## monoclinic TlNa₂KBr₄ in P2/m
SCAN results
theoretical band gap Eg: 3.81 eV

## ScIn6GaN8 in P3m1
r2SCAN results
theoretical band gap Eg: 0.56 eV

## monoclinic Mg₂SrBa₂As₄ in C2/m
r2SCANh results
theoretical band gap Eg: 0.60 eV

## tetragonal ZnMg₆O₇ in I4/mmm, +2.4% biaxial strain in (110), no Poisson relaxation
HSE06 results
theoretical band gap Eg: 4.39 eV

## tetragonal ZnCa₂SrBa in P4/mmm
HSE06 results
theoretical band gap Eg: 0.00 eV

## trigonal GaMnInF₆ in P312, -1.5% (0001) biaxial strain
PBEsol0 results
theoretical band gap Eg: 5.11 eV

## triclinic H₃F₂ in P1
DD-r2SCANH results
theoretical band gap Eg: 15.11 eV

## AgNO3 in R-3c
HSE06 results
theoretical band gap Eg: 3.56 eV

## tetragonal TiHfGe₂O₈ in I4̄, at p = 2 GPa
LDA+U results
theoretical band gap Eg: 2.96 eV

## MgMoN2 in P63/mmc, +1.5% biaxial strain in the (10-10) plane
PBEsol results
theoretical band gap Eg: 0.78 eV

## tetragonal TlLi₂SbO₄ in I4̄2m, lattice parameters set to Li₂TlAsO₄ values
GAM results
theoretical band gap Eg: 1.76 eV

## FeRu3Cu2Al6 in I4mm
r2SCAN results
theoretical band gap Eg: 0.00 eV

## trigonal NbTaTi in P3m1
PBEsol+SOC results
theoretical band gap Eg: 0.00 eV

## tetragonal LaRbF₄ in P4/mmm
WC results
theoretical band gap Eg: 6.33 eV

## triclinic Bi₄Al₂Ga₃Sb in P1
PBEsol results
theoretical band gap Eg: 0.00 eV

## orthorhombic BaSnF₄ (barium tetrafluorostannate) in Amm2, lattice parameters set to BaGeF₄ values
DD-r2SCANH results
theoretical band gap Eg: 5.63 eV